r²SCAN + SOC run on 8H hexagonal MnBaO3 finished: magnetocrystalline anisotropy energy per unit volume = -0.23 MJ/m³, MAE = -0.094 meV per magnetic atom